Simulation summary

* ScFe3C (No. 221): r2SCAN mean Sc Bader volume 10.3 Å^3, mean Fe Bader volume 13.3 Å^3, mean C Bader volume 9.8 Å^3
* Mg3NiAl3Ge2 (No. 189): r2SCAN size of the Ni NMR quadrupolar coupling CQ 14.6 MHz, highest NQR transition frequency for Ni 7.32 MHz, principal EFG component Vzz at the Al site -1.20 ×10²¹ V/m², (Vxx − Vyy)/Vzz at the Al site 0.96, size of the Al NMR quadrupolar coupling CQ 4.26 MHz, highest NQR transition frequency for Al 1.13 MHz
* AgAuAl2Te4 (I-42m): r2SCAN+rVV10 principal EFG component Vzz at the Te site -23.3 ×10²¹ V/m², (Vxx − Vyy)/Vzz at the Te site 0.58
* LaRh3Ge2 (No. 191): r2SCAN principal EFG component Vzz at the Ge site -8.56 ×10²¹ V/m², (Vxx − Vyy)/Vzz at the Ge site 0.00, size of the Ge NMR quadrupolar coupling CQ 40.6 MHz, highest NQR transition frequency for Ge 6.76 MHz
* LaMgSi (I4/mmm): r2SCAN mean La Bader volume 25.4 Å^3, mean Mg Bader volume 10.2 Å^3, mean Si Bader volume 38.2 Å^3
* AgAl8 (No. 139): r2SCAN R(450 nm) 86 %, R(550 nm) 84 %, R(633 nm) 83 %, R(650 nm) 83 %
* CdSnAsP (No. 24): r2SCAN+rVV10 mean Cd Bader volume 22.5 Å^3, mean Sn Bader volume 23.7 Å^3, mean As Bader volume 31.0 Å^3, mean P Bader volume 28.9 Å^3
* Cr2Ni6Pt (No. 12): r2SCAN Cr 3d orbital occupancy per atom 5.1, centroid of the occupied Cr 3d PDOS (EF = 0) -2.28 eV, Ni 3d orbital occupancy per atom 8.8, centroid of the occupied Ni 3d PDOS (EF = 0) -1.95 eV, Pt 5d orbital occupancy per atom 9.0, centroid of the occupied Pt 5d PDOS (EF = 0) -4.18 eV
* Rb3Pb2CoF9 (No. 164): r2SCAN+U energy above hull (E_hull) 44 meV/atom, calculated density 5.28 g/cm3, formation energy with SOC -2.616 eV per atom
* RbLaPuBr6 (No. 163): r2SCAN+rVV10 shortest La–Br distance 2.96 Å, shortest Pu–Br distance 2.98 Å, shortest Rb–Br distance 3.38 Å
* Sr3V2O8 (R-3m): r2SCAN in-plane electron effective mass m*ab 2.7 m0, electron effective mass along [001] 2.5 m0
* NaTl2GdF6 (No. 87): r2SCAN in-plane (ab) hole effective mass 4.0 m0, effective hole mass along the crystallographic c axis 1.6 m0
* Sr2MnUO6 (P21/c): r2SCAN+U incompressibility 119 GPa
* LuFe2O4 (No. 12): r2SCAN+U largest sphere-integrated spin magnetic moment 3.63 Bohr magnetons
* FeNi2Ga3 (No. 123): r2SCAN net magnetic moment μ 0.00 Bohr magnetons per atom
* Ho3Ir2Ge3 (No. 63): r2SCAN mean Ho Bader volume 16.1 Å^3, mean Ir Bader volume 24.4 Å^3, mean Ge Bader volume 20.2 Å^3
* Y3RuPt2 (No. 123): r2SCAN elastic constant C11 198 GPa, elastic constant C12 73.7 GPa, elastic constant C13 92.0 GPa, elastic constant C33 178 GPa, elastic constant C44 42.6 GPa, elastic constant C66 40.9 GPa
* Sc4Ru7Si6 (No. 229): r2SCAN optical dielectric constant (real part, 633 nm) 6.2, imaginary dielectric function ε2(633 nm) 22
* LaBiS3 (No. 14): r2SCAN shifted to the HSE06 gap with spin–orbit coupling 589 nm refractive index for polarization 23° off the c-axis 3.37, refractive index along the b axis at 589 nm 4.07, 589 nm refractive index along an indicatrix axis inclined at 28° to a 4.08
* TiGeTe3 (No. 62): r2SCAN+rVV10 atomic volume 29.2 Å³ per atom
* NaMgCl3 (R-3): r2SCAN energy separation between the two highest valence bands 0.00 eV
* SrSc3(BO3)4 (No. 155): r2SCAN intraband plasma frequency 0.61 eV, root-mean-square Fermi velocity 0.70 ×10⁵ m/s, electrical resistivity times electron MFP 99.8 ×10⁻¹⁶ Ω m², min. plasma freq. 0.45 eV, ħω_p (max) 0.67 eV, resistivity–mean free path product along the best axis 85.9 ×10⁻¹⁶ Ω m²
* YZn2 (No. 74): r2SCAN mean Y Bader volume 16.6 Å^3, mean Zn Bader volume 21.3 Å^3
* Ba2CaYTe4 (No. 10): r2SCAN+rVV10 worst-axis resistivity scaling figure of merit ρ0 × λ 40.9 ×10⁻¹⁶ Ω m²
* CeHf3O8 (No. 1): r2SCAN with spin–orbit coupling SOC-induced valence-band spin splitting 2 meV, spin-splitting parameter α of the valence band 0.07 eV Å, conduction-band spin splitting Δc 50 meV
* Ti2Ni9Al (No. 123): r2SCAN elastic shear modulus 105 GPa, Young's modulus E 269 GPa, transverse contraction ratio 0.29, calculated density 8.03 g/cm3, modulus of hydrostatic compression 211 GPa, elastic anisotropy (universal index) 0.84
* Cs5In(P2Se6)2 (No. 84): r2SCAN+rVV10 shifted to the HSE06 gap zero-frequency electronic refractive index 2.25, ε_inf 5.08, n(589 nm) 2.41, Δn(λ → ∞) 0.032, birefringence (λ = 589 nm) 0.050, threshold energy for direct absorption of 1 per micrometer 2.73 eV
* Nb15Ru (No. 221): r2SCAN interband ε2 at 0.5 eV 72, interband ε2 at 0.75 eV 32, interband ε2 at 1 eV 19, interband ε2 at 1.25 eV 20, interband ε2 at 1.5 eV 26, interband ε2 at 2 eV 26
* La2Pd3AuAl4 (No. 115): r2SCAN hyperbolic window width 0.00 eV, avg. Im ε_inter for λ from 800 to 2500 nm 37
* LiNi2O4 (No. 74): r2SCAN+U shifted to the HSE06 gap zero-frequency electronic refractive index 2.57, ε_inf 6.58, n(589 nm) 2.86, Δn(λ → ∞) 0.175, birefringence (λ = 589 nm) 0.111, threshold energy for direct absorption of 1 per micrometer 2.43 eV
* RhIrSi (No. 216): r2SCAN volume-normalized absorption cross section of a small nanosphere in water (400–700 nm) 25 μm²/μm³, volume-normalized absorption cross section of a small nanosphere in water (700–1350 nm) 2.5 μm²/μm³
* ScTaNb4 (No. 2): r2SCAN elastic constant C24 9.2 GPa, elastic constant C25 -2.1 GPa, elastic constant C26 5.8 GPa, elastic constant C34 -9.6 GPa, elastic constant C35 -3.1 GPa, elastic constant C36 -6.0 GPa